Computed values

low-pressure magnesium boron nitride | r2SCAN+rVV10 | mass density 2.42 g/cc | energy relative to competing phases 23 meV atom⁻¹ | cohesive energy (E_coh) 4.80 eV/atom; vs measured: density 2.4 g/cm³ (hexagonal, Mg3BN3(I), low-pressure phase, calculated from lattice parameters)
Hg2BeTe3 (space group #36), Cu_i | r2SCAN+rVV10 (remark: may include the filling of a band) | binding energy of a single interstitial Cu atom -1.65 eV
Pt2TiSi (space group #194), slab: large | DFT (r2SCAN) (remark: −2.06 eV and −2.00 eV on other faces) | DFT-r2SCAN adsorption energy of atomic fluorine -2.784 eV
PbIr2O6 (space group P-31m) | DFT (r2SCAN) | formation energy from the elements -0.9 eV/atom
PrCd3P3 (space group P63/mmc) | DFT (r2SCAN) (remark: 4f moments left out) | magnetization M 0.0 μB per atom
Nb8Rh (space group #139) | DFT (r2SCAN) | formation energy from the elements -0.2 eV/atom
GaAlAsP (space group #160) | r2SCANh | magnetization M 0.0 μB per atom
Pd13Ga5(100) slab (space group #12) | DFT (r2SCAN) | surface energy 1.6 J m⁻²